Calculated properties

PtPb4 [P4/nbm], (100) surface, 6.7 Å film by PBEsol => surface formation energy 0.39 J m-2
(110) AuIn2 surface [Fm-3m, #225], 7.1 Å film by PET-OMAD-S (machine-learned potential) => surface formation energy 0.69 J m-2
(0001) InCu3O2 surface [R-3m, #166], 9.7 Å film by r2SCAN => surface formation energy 0.18 J m-2
ZrO2 [Pca21], (100) surface, 10.6 Å film by PET-MAD-S 1.6+D3(BJ) (machine-learned potential) => surface formation energy 1.72 J m-2; vs experimental value: ZrO2 (amorphous): mean surface energy 0.5 J/m² (surface in air, drop solution calorimetry)
(10-10) TaW2N3 surface [P-62m, #189], 17.3 Å film by PET-OMat-S (machine-learned potential) => surface formation energy 1.83 J m-2
(100) ordered PtGe0.5Si0.5 surface [Pmn2_1, #31], 3.6 Å film by LDA => surface formation energy 1.23 J m-2
(100) Nb5V2 surface [C2/m, #12], 9.3 Å film by PBEsol => surface formation energy 2.45 J m-2
(110) NiAgCu2Al2 surface [P4mm, #99], 8.6 Å film by AM05 (remark: doubtful: it includes the strain energy of another functional's geometry) => surface formation energy 1.53 J m-2
(010) CdHgZnS3 surface [Cm, #8], 4.1 Å film by PET-OMat-S (machine-learned potential) => surface formation energy 0.22 J m-2
RhPd2 [C2/m], (100) surface, 6.7 Å film by MACE-MPA-0 (machine-learned potential) => surface formation energy 1.66 J m-2
(110) Ti2PdZn surface [P4mm, #99], 9.0 Å film by PET-OMat-S (machine-learned potential) => surface formation energy 1.56 J m-2
(100) VMnC surface [I-4m2, #119], 3.9 Å film by MACE-MPA-0 (machine-learned potential) => surface formation energy 1.95 J m-2
(11-20) TiSi3C4 surface [P3m1, #156], 7.8 Å film by PBE (remark: doubtful: it includes the strain energy of another functional's geometry) => surface formation energy 2.25 J m-2
(110) NbP surface [I4_1md, #109], 4.7 Å film by PET-OMAD-S+D3(BJ) (machine-learned potential) => surface formation energy 3.06 J m-2
(010) TiPdSi2 surface [Pmc2_1, #26], 9.5 Å film by PBEsol => surface formation energy 1.55 J m-2
(101) CuO surface [P4_2/mmc, #131], 10.2 Å film by PBE+D3(BJ) (remark: doubtful: it includes the strain energy of another functional's geometry) => surface formation energy 0.97 J m-2
Co [Fm-3m], (001) surface, 5.2 Å film by revPBE (remark: doubtful: it includes the strain energy of another functional's geometry) => surface formation energy 2.34 J m-2; vs experimental value: Co (Fm-3m): mean surface energy 2.282 J/m² (high temperature, near melting point)
(010) ordered Sn0.5Si0.5O2 surface [Cmmm, #65], 6.5 Å film by MACE-MPA-0 (machine-learned potential) => surface formation energy 0.94 J m-2
(0001) Ni2In3 surface [P-3m1, #164], 21.5 Å film by PET-OMAD-S (machine-learned potential) => surface formation energy 1.19 J m-2
(110) La3PTe2 surface [I4/mmm, #139], 6.3 Å film by PBEsol => surface formation energy 0.54 J m-2
(11-20) ordered AlAs0.5Sb0.5 surface [R3m, #160], 6.2 Å film by LDA => surface formation energy 0.79 J m-2
(0001) hexagonal TaSi2 surface, 13.1 Å film by SevenNet-l3i5 (machine-learned potential) => surface formation energy 1.70 J m-2
(11-20) TiNb4AlC2 surface [P-6m2, #187], 4.6 Å film by PET-OMAD-S (machine-learned potential) => surface formation energy 2.63 J m-2
(010) TiSi surface [Cmmm, #65], 6.3 Å film by MACE-MPA-0 (machine-learned potential) => surface formation energy 1.18 J m-2
NaCrS2 [P-3m1], (11-20) surface, 3.5 Å film by LDA (remark: doubtful: it includes the strain energy of another functional's geometry) => surface formation energy 0.77 J m-2
(001) PdSeS surface [P2_1/c, #14], 8.7 Å film by PBEsol => surface formation energy 0.61 J m-2
(11-20) wurtzite CuCl surface [P6_3mc, #186], 7.4 Å film by PBEsol => surface formation energy 0.06 J m-2
CuInO2 [R3m], (11-20) surface, 3.4 Å film by r2SCAN (remark: doubtful: it includes the strain energy of another functional's geometry) => surface formation energy 0.72 J m-2
(11-20) CuPt-ordered Ga0.5Al0.5As surface, 10.2 Å film by PBE => surface formation energy 0.64 J m-2
OsO2 [P42/mnm], (100) surface, 8.9 Å film by r²SCAN+rVV10 (remark: doubtful: it includes the strain energy of another functional's geometry) => surface formation energy 2.36 J m-2
(11-20) TlInS2-II surface [R-3m, #166], 7.7 Å film by PBE (remark: doubtful: it includes the strain energy of another functional's geometry) => surface formation energy 0.16 J m-2
(001) W2MoSi6 surface [C2/m, #12], 4.5 Å film by PBE => surface formation energy 2.37 J m-2